Computed values

Within WC, a (11-20)-oriented surface of rhombohedral Al₂AgNi in #166 (8.4 Å film) is found to have an E_surf of 1.53 J m-2.
A (11-20)-oriented surface of rhombohedral SnPbSeTe in #160 (8.7 Å film) was studied in revPBE (remark: doubtful: it includes the strain energy of another functional's geometry), where its E_surf equals 0.10 J m-2.
Within SevenNet-0 (machine-learned potential), a (100)-oriented surface of collapsed tetragonal Ca122 (5.9 Å film) is found to have an E_surf of 1.21 J m-2.
A (10-10)-oriented surface of rhombohedral AuPt in #166 (4.9 Å film) was studied in DFT-r2SCAN (remark: doubtful: it includes the strain energy of another functional's geometry), where its E_surf equals 1.36 J m-2.
Within revPBE+D3, a (110)-oriented surface of ZB gallium arsenide (4.1 Å film) (remark: doubtful: it includes the strain energy of another functional's geometry) is found to have an E_surf of 0.70 J m-2. In the lab, the (110) surface of GaAs (F-43m) shows a surface energy of 0.76 J/m² (single crystal, (110) face, double cantilever beam).
Within MACE-MPA-0 (machine-learned potential), a (010)-oriented surface of orthorhombic GeSiO₄ in #65 (9.2 Å film) is found to have an E_surf of 1.07 J m-2.
A (11-20)-oriented surface of hexagonal SnNaN in #186 (10.0 Å film) was studied in DFT (LDA) (remark: doubtful: it includes the strain energy of another functional's geometry), where its E_surf equals 0.93 J m-2.
Within PET-OMAD-S (machine-learned potential), a (111)-oriented surface of fcc platinum (15.9 Å film) is found to have an E_surf of 1.59 J m-2. Experiment gives Pt (Fm-3m) a mean surface energy of 2.28 J/m² (solid at melting point).
A (100)-oriented surface of tetragonal Al₂NiNb in #119 (3.8 Å film) was studied in DFT-PBE (remark: doubtful: it includes the strain energy of another functional's geometry), where its E_surf equals 1.72 J m-2.
The (100) surface of ZrTiO4 in I-4m2 (3.9 Å film) was studied in r2SCAN+D3(BJ), where its E_surf equals 0.89 J m-2.
Within PET-MAD-S 1.6 (machine-learned potential), a (100)-oriented surface of monoclinic Al₅Cu₃Ru₂ in #12 (18.2 Å film) is found to have an E_surf of 2.30 J m-2.
Within DFT (LDA), a (100)-oriented surface of cubic germanium telluride (18.0 Å film) (remark: doubtful: the cells may differ in a second way, such as a distortion that only some of them made, so their differences needn't come from the stated change) is found to have an E_surf of 0.28 J m-2.